First-principles data

According to HSE12, Mg$_{3}$ZnY$_{2}$Si$_{4}$ (Fmmm, #69) has an isotropic aggregate V$_{S}$ of 3.557 km s⁻¹ and a Debye temperature from elastic wave velocities of 437.9 K. According to PBEsol, Cs2CaSe2 (Ibam) has an isotropic aggregate V$_{S}$ of 1.189 km s⁻¹ and a Debye temperature from elastic wave velocities of 116.1 K. At the r2SCAN level, ruthenium aluminide (P4/mmm, #123) shows an isotropic aggregate V$_{S}$ of 3.847 km s⁻¹ and a Debye temperature from elastic wave velocities of 538.6 K. At the PBEsol level, CaCd3F8 (Pm-3m) shows an isotropic aggregate V$_{S}$ of 2.461 km s⁻¹ and a Debye temperature from elastic wave velocities of 349.0 K. At the PBEsol level, ScInNb$_{2}$O$_{8}$ (P2, #3) shows an isotropic aggregate V$_{S}$ of 3.406 km s⁻¹ and a Debye temperature from elastic wave velocities of 499.7 K. According to AM05, SrCaAlNbO6 (F-43m) has an isotropic aggregate V$_{S}$ of 4.693 km s⁻¹ and a Debye temperature from elastic wave velocities of 686.7 K. At the PET-OMat-S (machine-learned potential) level, Pd$_{3}$PtAu$_{2}$In$_{6}$ (Immm, #71) shows an isotropic aggregate V$_{S}$ of 1.335 km s⁻¹ and a Debye temperature from elastic wave velocities of 168.6 K. At the PBEsol level, ordered Sc$_{0.625}$Al$_{0.375}$N (Immm, #71) shows an isotropic aggregate V$_{S}$ of 6.265 km s⁻¹ and a Debye temperature from elastic wave velocities of 948.7 K. At the PET-MAD-S 1.6 (machine-learned potential) level, InAl$_{2}$Ga$_{2}$As$_{5}$ (Imm2, #44) shows an isotropic aggregate V$_{S}$ of 2.784 km s⁻¹ and a Debye temperature from elastic wave velocities of 319.9 K. At the r2SCAN level, RuRh (P4/mmm, #123) shows an isotropic aggregate V$_{S}$ of 3.945 km s⁻¹ and a Debye temperature from elastic wave velocities of 545.0 K. According to SevenNet-l3i5 (machine-learned potential), Mg3Hf3Ni5Pd (Cmm2) has an isotropic aggregate V$_{S}$ of 2.096 km s⁻¹ and a Debye temperature from elastic wave velocities of 277.0 K. According to PBEsol, ordered Si$_{0.75}$Ge$_{0.25}$O$_{2}$ (C2, #5) has an isotropic aggregate V$_{S}$ of 3.524 km s⁻¹ and a Debye temperature from elastic wave velocities of 458.9 K. According to PET-OMat-S (machine-learned potential), ordered Ti$_{5}$Al$_{0.5}$Ga$_{0.5}$ (C2/m, #12) has an isotropic aggregate V$_{S}$ of 2.809 km s⁻¹ and a Debye temperature from elastic wave velocities of 366.3 K. At the PET-OMAD-S (machine-learned potential) level, Ga$_{2}$B$_{2}$AsBi$_{3}$ (C2, #5) shows an isotropic aggregate V$_{S}$ of 2.127 km s⁻¹ and a Debye temperature from elastic wave velocities of 246.8 K. At the PBEsol level, LiAg$_{3}$TiSe$_{2}$S$_{2}$ (Cmm2, #35) shows an isotropic aggregate V$_{S}$ of 1.716 km s⁻¹ and a Debye temperature from elastic wave velocities of 201.1 K. At the PBEsol level, Ti3Pd2Zn (P4mm) shows an isotropic aggregate V$_{S}$ of 2.464 km s⁻¹ and a Debye temperature from elastic wave velocities of 334.0 K.